Simulation summary

AgLaO7Ta2 in I-4m2, -2% uniaxial strain along [110]
functional: DFT (PBEsol)
atomic volume: 14.4 Å³ per atom